## Pd2Ag2Bi (space group C2/m)
r2SCAN meta-GGA results
interband ε2 at 3 eV: 10
interband ε2 at 5 eV: 5.7

## Rh4Cu3 (space group No. 139)
r2SCAN meta-GGA results
interband ε2 at 0.5 eV: 135
interband ε2 at 0.75 eV: 107
interband ε2 at 1 eV: 81
interband ε2 at 1.25 eV: 53
interband ε2 at 1.5 eV: 41
interband ε2 at 2 eV: 28

## CaBi2TaO8 (space group Cmmm)
r2SCAN meta-GGA results
interband ε2 at 0.5 eV: 1.3
interband ε2 at 0.75 eV: 1.2
interband ε2 at 1 eV: 1.4
interband ε2 at 1.25 eV: 0.69
interband ε2 at 1.5 eV: 0.21
interband ε2 at 2 eV: 0.52

## La2RuCu3Ga4 (space group No. 115)
r2SCAN meta-GGA results
interband ε2 at 3 eV: 8.5
interband ε2 at 5 eV: 7.2

## SnMo6Se8 (space group No. 148)
r2SCAN meta-GGA results
interband ε2 at 0.5 eV: 9.8
interband ε2 at 0.75 eV: 9.8
interband ε2 at 1 eV: 5.0
interband ε2 at 1.25 eV: 4.5
interband ε2 at 1.5 eV: 12
interband ε2 at 2 eV: 12

## CaAg2Ga5 (space group Immm)
r2SCAN meta-GGA results
interband ε2 at 0.5 eV: 70
interband ε2 at 0.75 eV: 41
interband ε2 at 1 eV: 50
interband ε2 at 1.25 eV: 52
interband ε2 at 1.5 eV: 45
interband ε2 at 2 eV: 31

## beta1-NiZn (space group No. 123)
r2SCAN meta-GGA results
interband ε2 at 3 eV: 6.4
interband ε2 at 5 eV: 6.4

## DyCo2Si2 (space group I4/mmm)
r2SCAN meta-GGA results
interband ε2 at 3 eV: 12
interband ε2 at 5 eV: 7.1

## MnRuIrAl (space group No. 216)
r2SCAN meta-GGA results
interband ε2 at 3 eV: 19
interband ε2 at 5 eV: 9.1

## La4Y3In4 (space group Immm)
r2SCAN meta-GGA results
interband ε2 at 3 eV: 9.1
interband ε2 at 5 eV: 5.9

## Sc2CoCu (space group P4/mmm)
r2SCAN meta-GGA results
interband ε2 at 0.5 eV: 34
interband ε2 at 0.75 eV: 18
interband ε2 at 1 eV: 12
interband ε2 at 1.25 eV: 10
interband ε2 at 1.5 eV: 11
interband ε2 at 2 eV: 13

## Y3Ag3SnSe8 (space group No. 166)
r2SCAN+rVV10 results
interband ε2 at 0.5 eV: 0.45
interband ε2 at 0.75 eV: 0.73
interband ε2 at 1 eV: 1.1
interband ε2 at 1.25 eV: 0.93
interband ε2 at 1.5 eV: 0.94
interband ε2 at 2 eV: 0.73